DFT results

Compound & Case & Functional & Remark & Quadrupole interaction constant C_Q of the ⁷¹Ga nucleus [MHz] \\
\hline
InGaZnO$_{4}$ with an amorphous structure & Ga atom (bonded to 5 O; 3.55 Å from the defect) at an O vacancy holding one H (charge +1; as H on metal; the missing O was bonded to 1 In, 1 Ga and 2 Zn; nearest metals Ga at 2.0 Å, Zn at 2.2 Å, Zn at 2.4 Å, In at 3.0 Å and Ga at 3.1 Å) & LAK on r2SCAN geometries & such values missed their lab check; a learned potential made the glass & -25.8 \\